DFT results

We ran DFT-r2SCAN on Sc2HfPt3Ge3 (scandium hafnium platinum germanide) (space group No. 38) and found that its interband imaginary permittivity ε″ at 0.5 eV is 42, its interband imaginary permittivity ε″ at 0.75 eV is 22, its interband imaginary permittivity ε″ at 1 eV is 17, its interband imaginary permittivity ε″ at 1.25 eV is 16, its interband imaginary permittivity ε″ at 1.5 eV is 18 and its interband imaginary permittivity ε″ at 2 eV is 16.
We ran r2SCAN+rVV10 on Ta2O5 (tantalum oxide) (space group No. 12) and found that its ∂E_g/∂p is -6.3 meV/GPa, its theoretical volumetric deformation potential of the energy gap is 1.40 eV, its theoretical a_V (lowest direct gap) is 3.63 eV and its bulk modulus under hydrostatic loading is 222 GPa.
We ran DFT-r2SCAN on CdBeS2 (space group Pmc21) and found that its m_e* is 0.28 m0.
We ran r2SCAN+U on RbPb2PuO6 (rubidium lead plutonium oxide) (space group No. 146) and found that its net spin moment is 0.00 μB/atom.
When LaYRu2Zn (space group Imm2) is calculated with DFT-r2SCAN, the average interband contribution to Im(ε) in the 800–2500 nm range is 36.
We ran r2SCAN+SOC on RuSi2 (ruthenium silicide) (space group No. 64) and found that its valence-band spin splitting is 0.00 meV, its valence-band spin-splitting strength α_v is 0.00 eV Å, its conduction-band spin splitting Δ_c is 0.00 meV and its conduction-band spin-splitting coefficient α is 0.00 eV Å.
When intermetallic Ti2NiCu (space group No. 123) is calculated with DFT-r2SCAN, the average interband contribution to Im(ε) in the 800–2500 nm range is 38.
When intermetallic IrPd3In4 (space group No. 123) is calculated with DFT-r2SCAN, the In 5p orbital occupancy per atom is 2.1 and the In 5p-band center vs. E_F (occupied states) is -4.20 eV.
When 3R-TaS2 is calculated with r2SCAN+rVV10, the separation of the two highest valence bands in the VBM spin channel is 0.16 eV.
When MgNiCo3O8 (space group R-3m) is calculated with r2SCAN+U, the Bader volume averaged over Mg sites is 4.4 Å^3, the Bader volume averaged over Ni sites is 9.1 Å^3, the Bader volume averaged over Co sites is 6.8 Å^3 and the Bader volume averaged over O sites is 12.7 Å^3.
When TiZn2Sn (space group P4/mmm) is calculated with DFT-r2SCAN, the B_0 is 106 GPa.
When Hf3PtN (hafnium platinum nitride) (space group No. 63) is calculated with DFT-r2SCAN, the hyperbolic bandwidth is 0.00 eV and the average interband contribution to Im(ε) in the 800–2500 nm range is 30.
When HfNb2Mo2 (space group Cmcm) is calculated with DFT-r2SCAN, the real relative permittivity (n² − k²) at 633 nm is -3.0 and the imaginary part of the dielectric function at 633 nm is 25.
When intermetallic TiNiZn2 (space group No. 216) is calculated with DFT-r2SCAN, the reflectance dip wavelength is 550 nm and the R at the reflectance dip is 45 %.
We ran DFT-r2SCAN on Cu3Cr4S8 (copper chromium sulfide) (space group No. 160) and found that its EFG V_zz (Cu) is -2.74 ×10²¹ V/m², its asymmetry parameter of the electric field gradient at Cu is 0.06, its magnitude of the Cu quadrupole coupling constant is 14.6 MHz and its highest-frequency Cu NQR line is 7.29 MHz.
When Hf2WAl (space group P4/mmm) is calculated with DFT-r2SCAN, the reflectance at a wavelength of 450 nm is 51 %, the reflectance at a wavelength of 550 nm is 49 %, the reflectance at a wavelength of 633 nm is 49 % and the reflectance at a wavelength of 650 nm is 49 %.